First-principles data

non-crystalline SiO2 carrying 4.1 OH per nm² of surface, C atom (in C6H16HfN2; bonded to 2 H, N and C; one of 2 alike) of the adsorbed product of the step O-H* + O-Hf(NEtMe)3* → (O)2Hf(NEtMe)2* + HNEtMe (earlier: Hf(NEtMe)4 binds at O-H and loses NEtMe as HNEtMe), θ = 0.69 nm⁻²
functional: HSE06 ΔSCF on r²SCAN+rVV10 geometries
remark: its lab check passed, but had no case like this; one small patch, and a learned potential made the glass; the surface is metastable, as it has a lower form; the product may have lower forms
C 1s binding energy (referenced to the vacuum level of the adsorbate-free surface, calibrated to one measured line): 291.07 eV

Ru(0001), with a quarter layer of O in hcp hollows (2×2), C atom (bonded to 3 C) of intact adsorbed Pt(MeCp)Me3, coverage 0.99 per nm²
functional: RPBE ΔSCF on r²SCAN+rVV10 geometries
remark: its lab check passed, but had no case like this; partly dissociated, with a bond stretched by over 18%
carbon 1s electron binding energy below the Fermi level after calibration against a single experimental peak: 283.68 eV